When Ba2YF7 (P-1, no. 2) is calculated with r²SCAN, the formation energy is -4.29 eV per atom. When K2CuTaS4 (C2, no. 5) is calculated with r²SCAN+rVV10, the formation energy is -1.24 eV per atom. When KAgNiF6 (F-43m, no. 216) is calculated with r²SCAN, the formation energy is -2.02 eV per atom. When LiCaAl3N4 (I41/a) is calculated with r²SCAN+rVV10, the formation energy is -1.44 eV per atom. We ran r²SCAN+rVV10 on CuGeSeI (P3m1, no. 156) and found that its formation energy is -0.17 eV per atom. We ran r²SCAN+rVV10 on TlVF3 (P63/mmc, no. 194) and found that its formation energy is -2.62 eV per atom. Experiment gives FeTiO3 (ilmenite, R-3) a formation enthalpy of -1236.6 kJ/mol (298.15 K). When ferrous titanate (FeTiO3) (Cc, no. 9) is calculated with r²SCAN+U, the formation energy is -2.53 eV per atom. When Sc4Hf4Ni2Al9 (P-6m2, no. 187) is calculated with r²SCAN, the formation energy is -0.54 eV per atom. When BaGd2PtO5 (P4/mbm) is calculated with GGA-PBE, the formation energy is -2.63 eV per atom. We ran r²SCANh on CuCo3S4 (I-42m, no. 121) and found that its formation energy is -0.58 eV per atom. When BaPb2F6 (P3, no. 143) is calculated with r²SCAN, the formation energy is -3.08 eV per atom. When magnesium tetraphosphide (MgP4) (P21/c, no. 14) is calculated with r²SCANh, the formation energy is -0.41 eV per atom. We ran r²SCAN on Ni5Ga3 (Pbam, no. 55) (without spin polarization) and found that its formation energy is -0.36 eV per atom. When tricopper diborate (Cu3(BO3)2) (P-62m, no. 189) is calculated with r²SCAN, the formation energy is -1.47 eV per atom. We ran r²SCAN on spinel MgTi2S4 and found that its formation energy is -1.58 eV per atom. We ran r²SCAN on AuInPb (P42/mmc) and found that its formation energy is -0.16 eV per atom. When ordered NpSe1.5S0.5 (Pmma, no. 51) is calculated with r²SCAN+rVV10, the formation energy is -1.70 eV per atom. When LiVMoO6 (P2) is calculated with r²SCAN+U, the formation energy is -2.13 eV per atom. We ran r²SCANh on Yb3(PO4)2 (R-3m, no. 166) and found that its formation energy is -3.08 eV per atom. When LiTlO2 (R-3m, no. 166) is calculated with r²SCAN+rVV10, the formation energy is -1.28 eV per atom. When SrSO4 (Pnma) is measured, the formation enthalpy is -1453.1 kJ/mol (298 K). We ran GGA-PBE on strontium sulphate (SrSO4) (P21/m, no. 11) and found that its formation energy is -2.18 eV per atom. When Mn5Rh4Te5 (I-4, no. 82) is calculated with r²SCAN, the formation energy is -0.45 eV per atom. When Tl2Ca2O5 (Cmc21, no. 36) is calculated with r²SCAN, the formation energy is -1.89 eV per atom. We ran r²SCAN+rVV10 on Sr2Pb(PO4)2 (R-3m, no. 166) and found that its formation energy is -2.85 eV per atom.